pristine anatase TiO2(101), N atom (bonded to 2 N, and to Ti of the surface) of intact adsorbed benzotriazole, coverage 0.86 per nm² | r²SCAN on r²SCAN+rVV10 geometries | ground-state q_Bader(N) -0.21 e | q_Bader(N) with the core hole (hole charge included) -0.45 e | Bader electrons gained by the adsorbate upon core-hole creation (overestimates the charge transfer) 0.13
non-crystalline In-Ga oxide of metal composition In:Ga = 1:1, O atom (bonded to 1 In and 2 Ga; 3.46 Å from the defect) at an O vacancy holding two H (charge +2; as one H on metal and a hydroxyl; the missing O was bonded to 3 In and 1 Ga; nearest metals In at 2.0 Å, In at 2.2 Å, Ga at 2.4 Å, In at 2.8 Å and In at 3.8 Å) | LAK on r²SCAN geometries (remark: such values missed their lab check; a learned potential made the glass) | nuclear quadrupole coupling constant C_Q of ¹⁷O 3.94 MHz
α-quartz SiO2(0001) (9.7 geminal silanols nm⁻²), band of the O-H stretch of hydrogen-bonded OH bonded to Si (the lower in wavenumber of 2 such; one mode per cell) at the reacting site after the step O-H* + SiMe3(NMe2) → O-SiMe3* + HNMe2, 1.4 nm² cell | PBEsol (remark: such values missed their lab check in r2SCAN+rVV10; the product may have lower forms) | harmonic normal-mode frequency 3008 cm⁻¹
aqueous acid attack by H3O⁺ on cluster-modeled SiGe (GeH3-SiH3) with hydrolytic Ge-Si bond rupture, 3 further explicit waters, etchant at 1 mol/L, direct path with no adduct | LC-ωPBE-D3(BJ)/SMD//B3LYP-D4 (remark: this method missed its lab check; ωB97M-V's barriers for Ge and SiGe are far above those from measured etch rates) | Gibbs free energy barrier at 25 °C (largest rise from the reactants or any preceding minimum) 209.6 kJ mol⁻¹ | log10 of the reaction rate per bond in 1/s from the Eyring equation at 25 °C with 1 M etchant -23.9